DFT results

Ge-doped antipolar orthorhombic Pbca Hf0.75Zr0.25O2 with 3.12% of the cation sites occupied by Ge, fully relaxed, single Hf23Zr8GeO64 SQS by HSE06 on r²SCAN+rVV10 geometries (remark: not checked against measurements) -> theoretical band gap (counting any defect levels) 5.20 eV